DFT results

| formula | space group | system | theory | remark | result |
|---|---|---|---|---|---|
| monoclinic HfO4Zr | Pc, no. 7 | W_Hf center, spin magnetic moments of 1 and 0 μB in charge states -5 and -6, respectively | r²SCAN | one charge is never the lowest (negative U); the same atoms are lower as another defect; an unsure charge correction; one charge would lose its carrier to a band; from an extrapolated curve; such values missed their lab check | E(q = -6, Req of q = -5) − E(q = -6, Req of q = -6) 1.50 eV; electron–phonon coupling strength (Huang–Rhys factor) in charge state -6, from the geometry of charge state -5 49 |
| cubic SrTiO3 | Pm-3m | Fe on Ti's site, with the pure elements as reservoirs | rev-vdW-DF2 with HSE06 band edges | not checked against measurements | formation energy for EF in the middle of the band gap 6.22 eV; q minimizing the formation energy E_f(q) at EF = Eg/2 above the VBM 1 e |